DFT results

1. Al3InP2As2 in Pmm2: r²SCAN density ρ 3.699 g/cm3, mean nearest-neighbour (NN) spacing 2.432 Å, a-axis length 4.005 Å, length of lattice vector b 4.018 Å, c-axis length 11.37 Å, average distance from the In site to its 4 nearest neighbors 2.567 Å
2. Cu2AlGaI8 in C2: PET-MAD-S 1.6 (machine-learned potential) V/N 37.0 Å³/atom
3. HfTiCu4Al2 in P-6m2: PBEsol (remark: without LO-TO splitting) highest-frequency Γ mode without LO–TO splitting 347 cm-1
4. TiBC in P63/mmc: PET-OMat-S (machine-learned potential) arithmetic mean of the Voigt and Reuss shear moduli 149.9 GPa, Young's modulus (Voigt–Reuss–Hill average) 371.2 GPa, elastic stiffness constant C11 627.0 GPa, elastic stiffness constant C12 118.9 GPa, elastic stiffness constant C13 185.9 GPa, elastic stiffness constant C33 203.3 GPa
5. LaHg3Al in I4mm, (001) biaxial strain, ε = -1%: r²SCAN+SOC computed band-gap energy 0.00 eV
6. Hf2ZrAgN in P4/mmm: HISS electronic DOS in a window of about ±0.2 eV centered on the Fermi energy 0.325 states/eV per atom
7. Sn2Se3 in P-3m1: LDA bulk modulus 48 GPa
8. Nb2VMn in Fm-3m: MACE-MPA-0 (machine-learned potential) ΔH_f -0.06 eV/atom
9. BaLaNO in R3m, (10-10) biaxial strain, ε = +0.5%: MACE-MPA-0 (machine-learned potential) min. optical phonon freq. at Γ (imag. as negative) 48.55 cm-1
10. LiIrS2 in R-3m: HSE06 V/N 16.0 Å³/atom
11. Sc4P3Se in Pm-3m: HSE06 (remark: without LO-TO splitting) highest-frequency Γ mode without LO–TO splitting 318 cm-1
12. Cs2CoF6 in Fm-3m: HSE06 (remark: doubtful: the run may have ended in a false, metastable or unconverged electronic or spin state) highest spin magnetic moment among all atomic sites 3.604 μB
13. Al4PAsSb2 in Amm2: HSE06 computed direct band gap 1.296 eV
14. Hf4Pt4ZnHg3 in P-1: MACE-MPA-0 (machine-learned potential) (remark: doubtful: it relaxed to a cell whose proportions differ from the given one's by over 8%) V/N 18.9 Å³/atom
15. ordered CuIn0.5Ga0.5 in P4/mmm: r²SCAN+SOC ΔH_f 0.09 eV/atom
16. Rb2SeBr4 in I4/mmm, (110) biaxial strain, ε_∥ = +2%, ε_⊥ = 0: HSE06 computed band-gap energy 2.92 eV